With N12, we obtain for a (110) slab of CTaZr (about 9 Å thick (on the ordered crystal's own axes), with Ge for the outermost C) a density of states within about 0.2 eV of the Fermi level of 0.814 states/eV per atom.
With DFT (r2SCAN), we obtain for a (100)-oriented surface of Ag2BGaO4 (space group No. 82) (9.7 Å film) a surface energy of 1.26 J/m2.
Calculations on a Rb-for-K substitution in Cs5KBi2 (space group P-6m2, #187) (1 in 4) with DFT (r2SCAN) yield a lattice constant a of 6.595 Å, a lattice constant c of 12.04 Å, a mean distance from the doped site to its 3 nearest neighbours of 3.859 Å and a change in volume per atom of 0.546 %.
With hybrid DFT (HSE06), we obtain for In2HfCl2Br4 (space group C2/m) a computed band gap of 3.69 eV.
With mBEEF, we obtain for a (110)-oriented surface of InSn2Zr (space group No. 123) (5.5 Å film) (remark: doubtful) a density of states within about 0.2 eV of the Fermi level of 0.775 states/eV per atom.
Calculations on an isolated sheet of ordered AgBr0.5Cl1.5 (space group No. 6) (5 layers) with r2SCAN+D3(BJ) (remark: doubtful) yield a work function of 7.02 eV.
With DFT-PBEsol, we obtain for a (100)-oriented surface of AgGe3Sr (space group No. 107) (4.5 Å film) (remark: doubtful) a density of states within about 0.2 eV of the Fermi level of 0.594 states/eV per atom.
Calculations on a Pd_Au⁰ center in AuPd4Pt3 (space group No. 12) (32-atom cell) with OFR2 yield a density of states within about 0.4 eV of the Fermi level of 1.555 states/eV per atom.
Calculations on a neutral C vacancy in Zr5AlC2 (space group P-6m2) (32-atom cell) with DFT (r2SCAN) yield a density of states within about 0.4 eV of the Fermi level of 0.611 states/eV per atom.
Calculations on a (10-10)-oriented surface of Au3GeSc4 (space group No. 166) (5.5 Å film) with r2SCAN+SOC (remark: doubtful: it includes the strain energy of another functional's geometry) yield a surface energy of 1.22 J/m2.
Calculations on lithium tellurate (space group No. 91) with DFT-PBEsol yield a formation energy of -1.65 eV/atom.
With DFT-PBEsol, we obtain for Cd2Mg2SeTe3 (space group No. 160) a computed widest gap near the Fermi level of 0.697 eV and a computed gap between filled and empty levels of 0.697 eV.
With DFT-PBEsol, we obtain for Bi2CoLa4 (space group No. 139) a formation energy of -0.68 eV/atom.
Calculations on a Mg_Mn center in AlCo4GeMn2 (space group No. 166) (1 in 8) with WC yield a density of states within about 0.4 eV of the Fermi level of 0.570 states/eV per atom, a spin polarisation near the Fermi level of 60.75 %, a net spin moment of the cell of 31.12 μB and a largest spin moment on one atom of 2.907 μB.
With DFT-PBEsol, we obtain for MgY3Ag4 (space group P4/mmm) a density of states within about 0.4 eV of the Fermi level of 0.742 states/eV per atom.
Calculations on SrPbCrReO6 (space group F-43m) with DFT (r2SCAN) (remark: doubtful) yield a density of states within about 0.4 eV of the Fermi level of 0.230 states/eV per atom, a spin polarisation near the Fermi level of -99.35 % and a largest spin moment on one atom of 2.569 μB.
Calculations on an In_Bi center in AgBiYb (space group No. 186) (1 in 12) with MS-PBEl yield a density of states within about 0.4 eV of the Fermi level of 0.183 states/eV per atom.
With r2SCAN+D3(BJ)+SOC, we obtain for a (111)-oriented surface of L12 InPt3 (space group No. 221) (11.5 Å film) a density of states within about 0.2 eV of the Fermi level of 0.752 states/eV per atom.
With DFT (r2SCAN), we obtain for Au3Cu2 (space group No. 164) a density of states within about 0.4 eV of the Fermi level of 0.305 states/eV per atom.
With r2SCAN+D3(BJ), we obtain for a (010)-oriented surface of MgPd6Zn5 (space group No. 65) (18.4 Å film) a work function of 4.43 eV.
Calculations on an As_i⁰ center in ordered AlP0.25As0.75 (space group No. 6) (32-atom cell) with MS-PBEl yield a net spin moment of the cell of 1 μB and a largest spin moment on one atom of 0.187 μB.
With PET-OMAD-S+D3(BJ) (machine-learned potential), we obtain for an As_Bi center (site 2 of 2) in Bi2SbSe3 (space group No. 164) (1 in 12) a substitution energy of 0.76 eV.
With vdW-DF, we obtain for a (001)-oriented surface of Mg4Pt2Y (space group No. 136) (4.4 Å film) a work function of 2.97 eV.
With MEAM (force field), we obtain for Mn2CoNi (space group I-4m2) a volume of 11.6 Å³/atom.